First-principles data

| formula | symmetry | case | theory | result |
|---|---|---|---|---|
| Cd2RuZr3 | P4/mmm, no. 123 | - | PBEsol | density of states within about 0.2 eV of the Fermi level 0.894 states/eV per atom; shear modulus (Hill average) 33.12 GPa; Young's modulus (Hill average) 91.00 GPa; elastic constant C11 164.8 GPa; elastic constant C12 100.2 GPa; elastic constant C13 108.8 GPa |
| BaCuAl2 | R-3m | on the lattice of BaPtAl2 | LDA | density of states within about 0.2 eV of the Fermi level 0.800 states/eV per atom; mean Fermi velocity 4.024 10⁵ m/s |
| Ni3Cu | I4/mmm | - | r2SCAN | density of states within about 0.2 eV of the Fermi level 0.844 states/eV per atom; mean Fermi velocity 3.011 10⁵ m/s; spin polarisation near the Fermi level -63.68 %; largest spin moment on one atom 0.733 μB |
| AlCaSr2 | P4mm, no. 99 | - | PBEsol | density of states within about 0.2 eV of the Fermi level 1.020 states/eV per atom; shear modulus (Hill average) 11.70 GPa; Young's modulus (Hill average) 29.41 GPa; elastic constant C11 35.47 GPa; elastic constant C12 9.29 GPa; elastic constant C13 16.44 GPa |
| AlCuIrNb | F-43m, no. 216 | on the lattice of NbCoCuAl | r2SCAN-L | density of states within about 0.2 eV of the Fermi level 0.239 states/eV per atom; mean Fermi velocity 1.790 10⁵ m/s |
| EuSi2 | I4/mmm | - | PBEsol | density of states within about 0.2 eV of the Fermi level 1.532 states/eV per atom; mean Fermi velocity 1.954 10⁵ m/s; spin polarisation near the Fermi level 70.86 %; largest spin moment on one atom 6.569 μB |
| RuHf4 | I4/m, no. 87 | - | LDA | density of states within about 0.2 eV of the Fermi level 1.122 states/eV per atom |
| Ni5V | C2/m, no. 12 | +0.5% uniaxial strain along [001] | HSE06 | density of states within about 0.2 eV of the Fermi level 0.514 states/eV per atom; energy relative to the unstrained cell 0.142 meV/atom; uniaxial stress, positive in tension 0.984 GPa |